* AcThB2C2 (P-1, triclinic): DFT (r2SCAN) magnetization M 0.00 Bohr magnetons per atom
* NaNbF6 (R-3): DFT (r2SCAN) magnetization M 0.00 Bohr magnetons per atom
* BaSnS3 (Pnma, orthorhombic): r2SCAN+rVV10 cell volume per atom 24.4 Å^3/atom
* CaLuO(BO3) (Pnma, orthorhombic): hybrid DFT (HSE06) calculated E_gap 6.14 eV
* PbInF7 (P2_1, monoclinic): r2SCAN+rVV10 cell volume per atom 13.5 Å^3/atom
* YCl3 (C2/m, monoclinic): r2SCAN+D4 theoretical density 2.63 g/cc, energy above the convex hull of competing phases -831 meV/atom [observed: density 2.67 g/cm³]
* alpha-MnAs: DFT (r2SCAN) magnetization M 1.83 Bohr magnetons per atom [observed: saturation moment per atom 1.7 μB (NiAs type, extrapolated to 0 K, magnetization)]
* MnOs (Pm-3m, cubic): DFT (r2SCAN) calculated E_gap 0.00 eV